- CaRu2Ge2 in I4/mmm: r²SCAN V/N 18 Å3/atom